RPBE//rev-vdW-DF2 predicts that the reaction Al(N(CH3)2)* → Al* + N(CH3)2* on Mo(110) (remark: this method puts whole depositions too far uphill) has a reaction energy (each species adsorbed separately) of -0.04 eV.